First-principles data

At the DFT (r2SCAN) level, rhombohedral Co15Cr2Sm2 (R-3m) shows a density of 8.76 g/cm3, an energy above the convex hull of competing phases of 71 meV atom⁻¹ and a density of states at the Fermi energy of 0.85 per eV per atom.
At the DFT (r2SCAN) level, trigonal MoHf3Mg (P3) shows a density of 10.40 g/cm3, an energy above the convex hull of competing phases of 27 meV atom⁻¹, an energy of cohesion of 5.31 eV per atom and a density of states at the Fermi energy of 0.55 per eV per atom.
At the DFT (r2SCAN) level, monoclinic Hf3O4 (P2/m) shows a density of 10.20 g/cm3, an energy above the convex hull of competing phases of 80 meV atom⁻¹, an energy of cohesion of 7.54 eV per atom and a density of states at the Fermi energy of 0.11 per eV per atom.
According to DFT (r2SCAN), tetragonal niobyl phosphate (NbO(PO4)) (P41212) has a density of 3.34 g/cm3, an energy above the convex hull of competing phases of 27 meV atom⁻¹ and an energy of cohesion of 6.10 eV per atom.
At the DFT (r2SCAN) level, orthorhombic P2SI4 (Fdd2) shows a density of 3.37 g/cm3, an energy above the convex hull of competing phases of 34 meV atom⁻¹ and an energy of cohesion of 2.20 eV per atom.
According to r²SCAN+rVV10, monoclinic HfPdBi2O6 (P21/c) has a density of 9.68 g/cm3, an energy above the convex hull of competing phases of 48 meV atom⁻¹ and an energy of cohesion of 5.25 eV per atom.
According to r²SCAN+rVV10, trigonal CoCu2Se3 (P-3m1) has a density of 6.59 g/cm3, an energy above the convex hull of competing phases of 76 meV atom⁻¹, an energy of cohesion of 3.78 eV per atom and a density of states at the Fermi energy of 0.34 per eV per atom.
According to optB86b-vdW, monoclinic C2OF6 (C2) has a density of 2.34 g/cm3 and an energy above the convex hull of competing phases of 64 meV atom⁻¹.
At the r²SCAN+U level, monoclinic dinickel trioxide (Ni2O3) (C2/m) shows a density of 5.43 g/cm3. When Ni2O3 (phase not stated) is measured, the density is 4.83 g/cm³.
According to r²SCAN+rVV10, rhombohedral SiB2O5 (R32) has a density of 1.87 g/cm3, an energy above the convex hull of competing phases of 56 meV atom⁻¹ and an energy of cohesion of 6.66 eV per atom.
According to DFT (r2SCAN), monoclinic PtSr3Te4 (P21/m) has a density of 5.64 g/cm3, an energy above the convex hull of competing phases of 107 meV atom⁻¹ and an energy of cohesion of 4.04 eV per atom.
At the DFT (r2SCAN) level, tetragonal TaCo2Ge (I4/mmm) shows a density of 11.93 g/cm3, an energy above the convex hull of competing phases of 183 meV atom⁻¹, an energy of cohesion of 5.50 eV per atom and a density of states at the Fermi energy of 0.47 per eV per atom.
At the DFT (r2SCAN) level, tetragonal Cr6C (P4/mmm) shows a density of 6.55 g/cm3, an energy above the convex hull of competing phases of 88 meV atom⁻¹, an energy of cohesion of 3.99 eV per atom and a density of states at the Fermi energy of 0.20 per eV per atom.
At the DFT (r2SCAN) level, monoclinic Cr3S4 shows a density of 4.02 g/cm3, an energy above the convex hull of competing phases of -10 meV atom⁻¹ and a density of states at the Fermi energy of 0.19 per eV per atom. Experiment gives it a density of 4.12 g/cm³ (brezinaite, calculated from X-ray cell).
According to r²SCAN+rVV10, trigonal CrMg5As4 (P-3m1) has a density of 3.83 g/cm3, an energy above the convex hull of competing phases of 70 meV atom⁻¹, an energy of cohesion of 3.14 eV per atom and a density of states at the Fermi energy of 0.12 per eV per atom.
At the DFT (r2SCAN) level, Ag3AlGe2 (P3) shows a density of 7.27 g/cm3, an energy above the convex hull of competing phases of 90 meV atom⁻¹, an energy of cohesion of 3.28 eV per atom and a density of states at the Fermi energy of 0.18 per eV per atom.
At the DFT (r2SCAN) level, BeZrSiO5 (P21/c) shows a density of 4.28 g/cm3, an energy above the convex hull of competing phases of 126 meV atom⁻¹ and an energy of cohesion of 6.71 eV per atom.
According to DFT (r2SCAN), monoclinic NbPdO4 (P21/c) (spin polarisation off) has a density of 6.32 g/cm3, an energy of cohesion of 5.51 eV per atom and a density of states at the Fermi energy of 0.176 per eV per atom.
At the DFT (r2SCAN) level, orthorhombic PtGeO4 (Cmmm) (spin polarisation off) shows a density of 9.07 g/cm3, an energy of cohesion of 4.69 eV per atom and a density of states at the Fermi energy of 0.106 per eV per atom.
At the r²SCAN+U level, orthorhombic NiZnGeO4 (Imma) shows a density of 6.04 g/cm3.
According to r²SCAN+rVV10, rhombohedral BiB4N4 (R-3m) has a density of 4.08 g/cm3, an energy above the convex hull of competing phases of 63 meV atom⁻¹, an energy of cohesion of 6.38 eV per atom and a density of states at the Fermi energy of 0.05 per eV per atom.
According to DFT (r2SCAN), orthorhombic RuZnY2O6 (Ibca) has a density of 5.69 g/cm3, an energy above the convex hull of competing phases of 163 meV atom⁻¹ and an energy of cohesion of 5.80 eV per atom.
According to r²SCAN+rVV10, orthorhombic GeRu2O7 (C2221) has a density of 6.38 g/cm3 and an energy of cohesion of 5.06 eV per atom.
At the DFT (r2SCAN) level, monoclinic Ga5Si (P2/m) shows a density of 5.35 g/cm3, an energy above the convex hull of competing phases of 45 meV atom⁻¹, an energy of cohesion of 3.10 eV per atom and a density of states at the Fermi energy of 0.24 per eV per atom.
According to DFT (r2SCAN), Ca3RuInP4 (P2/m) has a density of 3.73 g/cm3, an energy above the convex hull of competing phases of 137 meV atom⁻¹, an energy of cohesion of 4.11 eV per atom and a density of states at the Fermi energy of 0.39 per eV per atom.
At the DFT (r2SCAN) level, VCuSi (Pnma) shows a density of 6.25 g/cm3, an energy above the convex hull of competing phases of 67 meV atom⁻¹, an energy of cohesion of 4.72 eV per atom and a density of states at the Fermi energy of 0.33 per eV per atom.
At the r²SCAN+rVV10 level, tetragonal AlZn4AgNi4 (P4/m) shows a density of 8.57 g/cm3, an energy above the convex hull of competing phases of 31 meV atom⁻¹, an energy of cohesion of 3.60 eV per atom and a density of states at the Fermi energy of 0.43 per eV per atom.
At the DFT (r2SCAN) level, rhombohedral TaB6 (R-3m) (spin polarisation off) shows a density of 7.13 g/cm3, an energy of cohesion of 6.64 eV per atom and a density of states at the Fermi energy of 0.126 per eV per atom.
At the DFT-PBEsol level, tetragonal RuSrN (P42/mmc) shows a density of 6.34 g/cm3, an energy above the convex hull of competing phases of 135 meV atom⁻¹ and a density of states at the Fermi energy of 0.62 per eV per atom.
According to DFT-PBEsol, FeBe3H4 (P-43m) has a density of 2.02 g/cm3 and an energy above the convex hull of competing phases of 129 meV atom⁻¹.
According to r²SCAN+rVV10, triclinic SnPdFeGeS4 (P1) has a density of 4.32 g/cm3, an energy above the convex hull of competing phases of 219 meV atom⁻¹ and an energy of cohesion of 3.97 eV per atom.
According to r²SCAN+rVV10, monoclinic AlMgPO (P2) has a density of 2.67 g/cm3 and an energy of cohesion of 4.74 eV per atom.